Computed values

We ran HSE06 on N on O's site next to Si on Hf's site in HfO2 (space group Pca21) (charge 0, spin 1/2, on the O site with 3 Hf at a mean 2.10 Å, about C1 symmetry, nucleus: Hf with 6 O at 2.10 to 2.22 Å and 1 N at 2.24 Å, 2.24 Å from the atom with the most spin) (remark: this charge is never the stable one; the electron may be partly the host's own; the isotropic part lacks core polarization) and found that its ¹⁷⁷Hf HFC principal value Aii (lowest in magnitude) is -20.4 MHz, its intermediate-magnitude principal value of the ¹⁷⁷Hf hyperfine tensor is -21.1 MHz and its ¹⁷⁷Hf HFC principal value Aii (greatest in magnitude) is -22.8 MHz.

When a defect pair of a substitutional La impurity at the Hf site and a substitutional Ta impurity at the Hf site in HfZrO4 (hafnium zirconium oxide) (space group Pc) (polar orthorhombic phase, Hf and Zr in alternate (001) planes, charge +1, spin 1/2, about C1 symmetry, nucleus: Hf with 7 O at 2.03 to 2.26 Å, 2.1 Å from the atom with the most spin) is calculated with HSE06 (remark: a lower, rearranged state exists; the isotropic part lacks core polarization), the ¹⁷⁷Hf HFC principal value Aii (lowest in magnitude) is -23.8 MHz, the intermediate-magnitude principal value of the ¹⁷⁷Hf hyperfine tensor is -25.5 MHz and the ¹⁷⁷Hf HFC principal value Aii (greatest in magnitude) is -27.4 MHz.